Calculated properties

cubic SrTiO3 (Pm-3m), Ba on Sr's site by HSE06 (remark: a further charge may be stable) => sole stable charge state 0.00 e
Cl/ZrN(100) with 9.5 Cl atoms nm⁻² adsorbed on the originally clean surface, 0.84 nm² surface cell by r²SCAN+rVV10 (remark: from a provisional projection) => mean ICOHP of the intact Zr–N back bonds before modification, for surface Zr bonded to 1 Cl of the added atoms -3.69 eV, avg. ICOHP (Zr–N back bonds, intact), after modification, surface Zr bound to 1 added Cl -3.31 eV
solid Ga(C8H14NO)(NMe2)2 (C8H14NO has SMILES CC([O-])=CC(C)=NC(C)C), P21/c phase, molecular solid, 4 formula units in each primitive cell by r²SCAN-D4//rev-vdW-DF2 (remark: the same calculation in rev-vdW-DF2 missed its lab check on differences between like compounds; melting and decomposition are ignored; this method overstates metal-organics' vapor pressures, on average over tenfold) => log10 vapour pressure (Pa) at 25 °C -0.3, log10 vapour pressure (Pa) at 50 °C 1.1, log10 vapour pressure (Pa) at 100 °C 3.5, log10 vapour pressure (Pa) at 150 °C 5.3, sublimation point at 1 Torr 342 K
monoclinic O2Zr, Sr at the Zr position next to F at the O position, charge 0, spin 1/2, on the O site with 3 Zr at a mean 2.09 Å, about C1 symmetry, nucleus: O with 1 O at 2.09 Å and 4 Zr at 2.21 to 2.44 Å, 2.09 Å from the atom with the most spin by PBEsol on HSE06 geometries (remark: this charge is never the stable one) => ¹⁷O isotropic hyperfine coupling constant -57.7 MHz, ¹⁷O dipolar hyperfine coupling T (A∥ = a_iso + 2T) -61.4 MHz, e²qQ/h for ¹⁷O -5.75 MHz, Voronoi atomic spin population ρ 0.393 electrons
magnesium substituted on a Ti site at the CSL interface between C54-type TiSi2(001) and Si-terminated 3C-SiC(111), one solute atom per 0.59 nm², matched at 3:7 surface cells, rotated by 10.7°, SiC strained by 1.6% and 1%, with a the shortest axis and c the longest by RPBE (remark: the same calculation in r2SCAN missed its lab check; an idealized interface, with no sites tried inside the SiC) => change in ideal work of separation per segregant atom, Rice-Wang thermodynamic model, segregant on the TiSi2 fracture surface (negative if embrittling) -1.07 eV
CH3CH(CH3)NH adsorbed on Al-terminated Ni2Al3(10-11) by optB88-vdW//rev-vdW-DF2 (remark: the same calculation in rev-vdW-DF2 missed its lab check) => energy of formation from CH4(g), NH3(g) and H2(g) 0.12 eV
Al(N(CH3)2)3 adsorbed on Al-terminated RuAl(100) precovered with 11.2 F per nm², surface cell area 1.61 nm² by rev-vdW-DF2 (remark: this method missed its lab check on clean surfaces; the layer rearranges into a higher form than its reference, and a lower one may exist; the search may have missed a lower arrangement of the layer; it binds differently on the clean surface) => ΔE_ads relative to the clean surface (positive = weaker adsorption) -0.39 eV
amorphous In-Ga-Zn-O (In:Ga:Zn = 2:3:1), Ga atom (bonded to 5 O; 3.88 Å from the defect) at interstitial H (charge -1; as H on metal; nearest metals Ga at 1.7 Å, Zn at 1.7 Å, Ga at 2.5 Å, In at 3.5 Å and In at 3.6 Å) by HSE06 on r²SCAN geometries (remark: such values missed their lab check; a learned potential made the glass; usually not the lowest form at this charge; includes a lasting rearrangement of the glass) => C_Q (e²qQ/h) of ⁷¹Ga 24.7 MHz
ZnO (wurtzite), Li content 4.17% and Sc content 4.17% of cation sites, fully relaxed, one Zn44Li2Sc2O48 SQS, lowest unconstrained polarization switching pathway found for 48 f.u. by r²SCAN+rVV10 => volume per cation site at the transition state 23.92 Å³, ratio of lattice constants c/a at the transition state 1.591, computed electronic band gap (at the transition state) 1.35 eV
bixbyite O3Y2, Zr at the Y position, charge 0, spin 1/2, on the Y site with 6 O at a mean 2.28 Å, about C3 symmetry, nucleus: O with 4 Y at 2.25 to 2.32 Å, 5.75 Å from the atom with the most spin, mean of 3 alike by r²SCAN on HSE06 geometries (remark: in a test radical the isotropic part was over 25% off the all-electron value) => ¹⁷O isotropic hyperfine coupling constant -2.66 MHz, ¹⁷O dipolar hyperfine coupling T (A∥ = a_iso + 2T) -0.29 MHz
Si(100)-(2×1), with one F on each dimer atom, one impact of a neutral 25 eV F atom, incident along the normal, on a line that passes 1.31 Å from Si 2.5 Å below the top and 0.63 Å from Si 3.9 Å below the top, slab at 0 K, depths below the host's highest atom, negative above it by r²SCAN molecular dynamics (remark: one trajectory, not a mean) => E_kin,slab(t = 0.6 fs) 0.00 eV, E_kin,slab(t = 4.5 fs) 0.00 eV, E_kin,slab(t = 8.4 fs) 0.01 eV, E_kin,slab(t = 12.4 fs) 0.02 eV, E_kin,slab(t = 16.3 fs) 0.04 eV, E_kin,slab(t = 20.1 fs) 0.10 eV
amorphous Ga2O3, O atom (neighbours Ga at 1.86 Å (which has 5 O), Ga at 1.88 Å (4 O), Ga at 2.01 Å (4 O); 2.1 Å from the defect) at an O vacancy (charge +2; the missing O was bonded to 3 Ga; nearest metals Ga at 1.9 Å, Ga at 2.2 Å, Ga at 2.9 Å, Ga at 3.0 Å and Ga at 3.2 Å), 1 eV broadening, energy scale calibrated to ZnO's measured peak by r²SCAN with half a core hole (remark: not checked against measurements; a learned potential made the glass; includes a lasting rearrangement of the glass) => absolute height of the 1st of 4 peaks in the oxygen K-edge absorption spectrum 1.19 Mb, σ_peak (O K-edge, 2nd of 4 peaks) 0.96 Mb, oxygen K-edge X-ray absorption cross section at peak 3 of 4 0.76 Mb, O K-edge NEXAFS peak height (absolute cross section, 4th of 4 peaks) 0.72 Mb
(Mg, Nb) co-doped BaZrO3 perovskite (1 Mg and 2 Nb on Zr sites per 8 f.u.), most stable configuration found, fully relaxed (zero stress), space group P4/m, a ≤ b ≤ c in pseudocubic setting, single domain, clamped, 0 K by r²SCAN+rVV10 with PBEsol's Born charges and ε∞ (remark: this method missed its lab check; its symmetry isn't settled) => average static dielectric constant 62.3, static dielectric constant ε_0 in the a direction 63.6, static relative permittivity along the b axis 61.6, static relative permittivity along the c axis 61.6
surface reaction EtCpH(ads) → EtCp(ads) + H(ads) on Ir(100), EtCpH: 1-ethylcyclopentadiene by harmonic transition-state theory on optB88-vdW//rev-vdW-DF2 (remark: the same calculation in rev-vdW-DF2 missed its lab check on barriers) => log₁₀ of the forward rate constant k_f (s⁻¹) at 200 °C 10.3, log₁₀ of the forward rate constant k_f (s⁻¹) at 300 °C 10.9, log₁₀ of the forward rate constant k_f (s⁻¹) at 400 °C 11.3, log10 of the site-normalized backward rate constant in s⁻¹ at unit coverages, 300 °C 3.4, common logarithm of the reaction probability per molecule striking the surface from the gas at 300 °C 0.0
oxidation of SiH(GeH3)(OH)-GeH3 (cluster model of SiGe) at the Si-Ge bond by CH₃CO₃H in the presence of HF in water, 3 extra explicit H2O, preassociated etchant at 1 mol/L, multistep oxidation by r²SCAN-D4/SMD//B3LYP-D4 (remark: this method missed its lab check; the change with temperature is unreliable; ωB97M-V's barriers for Ge and SiGe are far above those from measured etch rates) => log₁₀(k_TST/s⁻¹) per bond (80 °C, [preassociated etchant] = 1 M) 2.2
gas-phase dissociative electron attachment e⁻ + AlMe2(Me-amd) → AlMe2 + Me-amd⁻, Me-amd: N,N'-dimethylacetamidinato by CCSD(T)//ωB97X-D3(BJ) (remark: not checked against measurements) => thermodynamic threshold energy at 0 K 3.45 eV